Simulation summary

With r²SCAN, we obtain for a neutral missing Hg atom (VHg) in HgRhF6 (#148) (32-atom simulation cell) a total spin moment per cell of 6 μB and a maximum local spin moment of 0.913 μB. With GGA-PBEsol, we obtain for a neutral V vacancy in scheelite-type YVO4 (I41/a) (24-atom cell) a total spin moment per cell of 5 μB and a maximum local spin moment of 0.928 μB. With SCAN, we obtain for a neutral missing Sc atom (VSc) in ordered Sc0.8Al0.2N (#87) (30-atom simulation cell) (remark: doubtful: the moment doesn't fit the electron count, so bands are partly filled on this k-mesh) a total spin moment per cell of 1.29 μB and a maximum local spin moment of 0.376 μB. Calculations on a Rh atom occupying a Si lattice site (RhSi) in thortveitite-type Y2Si2O7 (1 in every 6 substituted) with r2SCAN+rVV10 yield a total spin moment per cell of 1 μB and a maximum local spin moment of 0.498 μB. With GGA-PBEsol, we obtain for S substituting for Cl in Cs2TiF4Cl2 (C2/m) (1 in 8) a total spin moment per cell of 1 μB and a maximum local spin moment of 0.656 μB. Calculations on Si substituting for Ga (site 2 of 5) in In3Ga5P8 (Cm) (1 in 15) with GGA-PBEsol (remark: doubtful: the moment doesn't fit the electron count, so bands are partly filled on this k-mesh) yield a total spin moment per cell of 0.555 μB and a maximum local spin moment of 0.038 μB. Calculations on a Hg atom occupying an Al lattice site (HgAl) in 3R-CuAlO2 (1 in every 7 substituted) with r2SCAN+D3(BJ)-ATM yield a total spin moment per cell of 1 μB and a maximum local spin moment of 0.132 μB. With optB88-vdW, we obtain for neutral antisite Y on the W sublattice (YW) in YWN3 (#161) (40-atom simulation cell) a total spin moment per cell of 3 μB and a maximum local spin moment of 0.260 μB.